DFT results

O-site N (N_O) in MoSc6O12 (R-3, No. 148) (18f (0.03, 0.18, 0.88)) was studied in HSE06 hybrid DFT (remark: further charges may be stable), where its ε(+3/−1) − Ev equals 1.91 eV and its Ec − ε(+3/−1) equals 1.89 eV. MnZrP (Pnma, No. 62) was studied in r2SCAN meta-GGA, where its atomic volume equals 14.8 Å3/atom. Within r²SCAN with HSE06 band edges, O vacancy in Sr3Ge2B6O16 (P-1) (site 2i at 0.33 0.93 0.2, in the growth that favours it most) (remark: further charges may be stable) is found to have an energy of defect formation with the Fermi level at the gap centre of 2.43 eV. Within r2SCAN meta-GGA, a (100)-oriented PtCaSi surface (Pnma, No. 62) (half a plane of Ca termination above half a plane of Ca and Si) is found to have a work function of 2.34 eV. Within r²SCAN+rVV10, the (100) surface of C22H34Co2N2O20 (P-1) (ending in O (out of CO) over half a plane of H, CO, O, half a plane of H, H, C (out of CO) and C) is found to have a scalar surface stress ½ Tr f (positive if tensile) of 0.3 N/m. Te-site I (I_Te) in BiSiTe3 (P-31m, No. 162) was studied in DD-RSH-CAM, where its ε(+1/−1) − Ev equals 0.95 eV and its Ec − ε(+1/−1) equals 0.19 eV. A random solid solution of Pd0.267Hg0.733Se (F-43m, No. 216) was studied in r²SCAN+rVV10 (remark: The cell didn't keep the structure that is given, since its atoms moved up to 1.4 Å from their sites and it was strained by 11%, so its values are those of a distorted form), where its atomic volume equals 25.4 Å3/atom. A vacant Sn site (Va_Sn) in SnGa4Sb2Se (I-42m, No. 121) was studied in DD-RSH-CAM (remark: further charges may be stable), where its ε(−1/−2) − Ev equals 0.46 eV and its Ec − ε(−1/−2) equals 0.28 eV. Within PBE0, the complex formed by O-site N and O-site C (N_O–C_O) in monoclinic gallium oxide (remark: the host may rearrange around C_O(+2)) is found to have a pairing energy for C_O (q = +2) + N_O (q = -1) → (C_O–N_O) (q = +1) (> 0 is attractive) of 2.72 eV. a (0001)-oriented GaSiSe surface (R-3m, No. 166) (Se termination above Ga, from the bulk band edges) was studied in HSE06 hybrid DFT, where its ionization potential equals 5.34 eV. a (101)-oriented MnCuLaSe3 surface (P2_1/m, No. 11) (Se termination above Mn) was studied in r2SCAN meta-GGA, where its μ_loc (topmost Mn atoms) equals 4.10 μB. A vacant Mg site (Va_Mg) in ZnMg3O4 (Pmmm, No. 47) (1a site (0, 0, 0), most favorable growth conditions for the defect) was studied in r²SCAN with HSE06 band edges (remark: further charges may be stable), where its energy of defect formation with the Fermi level at the gap centre equals 0.65 eV. Al on Zn's site in CaZn3O4 (Cm) (site 2a at 0.5 0 0.49) was studied in r²SCAN with HSE06 band edges, where its ε(+1/0) − Ev equals 2.98 eV and its Ec − ε(+1/0) equals 0.04 eV. Within r²SCAN with HSE06 band edges, O-site C (C_O) in strontium metasilicate (SrSiO3) (Pm-3m, No. 221) (remark: further charges may be stable) is found to have a ZPL position for hole capture by a center of charge -1 of 3.56 eV, a Franck–Condon relaxation energy on hole trapping by the -1 charge state of 1.07 eV, an average phonon energy for hole capture in charge state -1 of 80 meV, a lower bound on the electron–phonon coupling strength (Huang–Rhys S) for hole capture at defect charge -1 of 13.4, a classical barrier for nonradiative hole capture in charge state -1 of 1.45 eV and a peak photon energy emitted if hole capture by the -1 charge state is radiative of 2.49 eV. A neutral vacant La site (Va_La) in YLa3O6 (Ia-3, No. 206) (La-rich conditions) was studied in r2SCAN meta-GGA, where its ΔEf equals 12.58 eV. a (10-11)-oriented AlTa4C3 MAX phase surface (C (out of TaC) termination above C, Ta, Ta (out of TaC) and Ta) was studied in r2SCAN meta-GGA, where its work function equals 4.70 eV.